Simulation summary

| formula | symmetry | case | method | remark | result |
|---|---|---|---|---|---|
| the gas-phase ion-pair formation e⁻ + BMe2(acac) → BMe2⁺ + acac⁻ + e⁻ | - | acac: acetylacetonato | PBE0-D3(BJ)//ωB97X-D3(BJ) | not checked against measurements | thermochemical threshold energy at 0 K 8.87 eV |
| amorphous oxide with a metal composition of In:Ga:Zn = 5:1:3 | - | In atom (bonded to 5 O; 3.79 Å from the defect) at an O vacancy holding one H (charge -1; as H on metal; the missing O was bonded to 4 In; nearest metals In at 1.7 Å, In at 1.8 Å, In at 2.2 Å, In at 2.4 Å and Zn at 3.2 Å) | HSE06 on r2SCAN geometries | such values missed their lab check, which had only other elements; a learned potential made the glass; it may ionize in a larger cell; metals trap two of the electrons, and in HSE06 such forms are almost never as stable as charge +1 | quadrupole coupling C_Q of ¹¹⁵In 124 MHz |
| unpassivated (010) face of β-Ga2O3 | - | ordered monolayer of C6H6O (R-OH → RO* + H*, R = phenyl, H* on a surface anion), 4.37 molecules/nm², 3 per cell | rev-vdW-DF2 | - | mean number of bonds to the surface 1.33 per molecule; mean bond length from the molecule's O to the surface's Ga 1.94 Å |
| shorted capacitor of wurtzite Al0.67Sc0.33N (0001) on Mo(110) and under Ru(0001) | - | 8 cation planes thick, ordered alloy with zigzag chains of the rarer cation, bcc Mo and hcp Ru strained to fit the film, abrupt single-domain model | TASK on r2SCAN+rVV10 geometries | not checked against measurements; such voltages were far off in lab checks, mostly with the wrong sign | built-in voltage (top electron barrier minus bottom, at zero displacement field) 0.42 V |
| the aqueous cleavage of the Si-N bond of Si(CH3)(NH2)2-NHSiH3 (a cluster model of SiCN) by two HF | - | 3 further explicit waters, etchant at 1 mol/L, its parts already together, associative path | r2SCAN-D4/SMD//B3LYP-D4 | this method missed its lab check; the change with temperature is unreliable; probably overstates the barrier, as another protonated group would leave first; ωB97M-V's Si-N barriers are far below those from measured etch rates | log10 of the Eyring rate per bond in s⁻¹ (80 °C, 1 mol/L of preassociated etchant) 6.7 |
| rhombohedral LaAlO3 | R-3c | Ti on La's site | HSE06 | this method missed its lab check | highest stable charge 1 e; lowest stable charge -1 e |
| reaction Al(iPr-amd)Cl* → AlCl* + iPr-amd* on Al/Cu-terminated η2-CuAl(001) (axes b < c < a) | - | iPr-amd: N,N'-diisopropylacetamidinate | rev-vdW-DF2 | DFT didn't follow the whole path | Al-N distance in the transition state (breaking bond) 2.04 Å; magnitude of the transition state's imaginary frequency (rigid slab) 71 cm-1; net Bader charge on the adsorbate in the transition state -0.19 e; zero-point correction to the forward barrier 0.01 eV |
| Si2N2O (disilicon dinitride oxide) | Cmc2_1, No. 36 | Mn substitutional on Si (Mn_Si), charge -1, spin 2, about C1 symmetry, nucleus: Si with 1 O at 1.64 Å and 3 N at 1.68 to 1.74 Å, 3.16 Å from the atom with the most spin | HSE06 | the isotropic part lacks core polarization | principal ²⁹Si hyperfine value (smallest in size) -3.58 MHz; principal ²⁹Si hyperfine value (middle in size) -3.79 MHz; principal ²⁹Si hyperfine value (largest in size) -5.45 MHz |
| the aqueous oxidation of the Si-Ge bond of SiH(GeH3)2-GeH3 (a cluster model of SiGe) by H2O2 with F⁻ | - | 3 further explicit waters, etchant at 1 mol/L, its parts already together, multistep oxidation | ωB97M-V/C-PCM//B3LYP-D4 | this method missed its lab check | Gibbs energy of the reactant complex relative to the separated reactants (25 °C) 36.6 kJ/mol; Gibbs energy of the first transition state relative to the separated reactants (Si-O forms and 2 H transfers, 25 °C) 76.6 kJ/mol; Gibbs energy of the intermediate relative to the separated reactants (adduct, 25 °C) 67.1 kJ/mol; Gibbs energy of the second transition state relative to the separated reactants (Ge-O forms, Si-Ge breaks, O-O breaks and H transfer, 25 °C) 97.0 kJ/mol; Gibbs energy of the product complex relative to the separated reactants (25 °C) -373.3 kJ/mol |
| the gas-phase protolysis RhCl3 + CH3C(O)OH → Rh(CH3C(O)O)Cl2 + HCl | - | - | ωB97M-V//ωB97X-D3(BJ) | - | Eckart tunneling factor at the highest transition state (100 °C, singlet path) 1; Eckart tunneling factor at the highest transition state (200 °C, singlet path) 1; Eckart tunneling factor at the highest transition state (300 °C, singlet path) 1; Eckart tunneling factor at the highest transition state (400 °C, singlet path) 1 |
| alpha-gallium nitride | - | Sc-vacancy pair (Sc_Ga–Vac_Ga), charge 0, spin 3/2, about Cs symmetry, nucleus: N with 3 Ga at 1.92 to 1.94 Å, with the most spin, mean of 2 alike | DD-PBE0 on HSE06 geometries | - | isotropic ¹⁴N hyperfine coupling a 11.2 MHz; axial ¹⁴N hyperfine coupling b (A∥ = a + 2b) 12.1 MHz; quadrupole coupling eQVzz/h of ¹⁴N 3.78 MHz; net spin on the atom (in its Voronoi cell) 0.789 electrons |
| subsurface interstitial Cl under the Rh(110) surface | - | 1.6 Cl atoms/nm², most stable site 2.15 to 4.3 Å deep | RPBE on rescaled rev-vdW-DF2 geometries | the same calculation in rev-vdW-DF2 missed its lab check on pure metals; metastable, as a structure with a displaced host atom lies over 1 eV lower | absorption energy (Cl taken from gaseous HCl minus ½ H2, negative if exothermic) 6.44 eV; energy relative to Cl on the surface 7.41 eV |